Task: estimate the DFT-r2SCAN result for AuCuPd₂ [P4/mmm, tetragonal].
Answer: volume 15 Å³ per atom

Task: estimate the DFT-r2SCAN result for IrLa₇Rh₄ [Cm, monoclinic].
Answer: volume 28 Å³ per atom

Task: estimate the DFT-r2SCAN result for Hf5Ru4In [P4/mmm].
Answer: volume 18 Å³ per atom

Q: What does DFT-r2SCAN give for AlCoIrY₂ [Imm2, orthorhombic]?
A: The volume is 20 Å³ per atom.

Task: estimate the r2SCAN+U+rVV10 result for Cl₁₀Cs₃NW₂ [I4/mmm, tetragonal].
Answer: volume 30 Å³ per atom

Q: What does DFT-r2SCAN give for Ta5Cu4Ge4 [I4/m]?
A: The volume is 15 Å³ per atom.

Task: estimate the r2SCAN+rVV10 result for CoIrSr₂ [R3m, rhombohedral].
Answer: volume 30 Å³ per atom

Q: What does r2SCAN+rVV10 give for K₃LiNp₂Se₆ [C2/m, monoclinic]?
A: The volume is 29 Å³ per atom.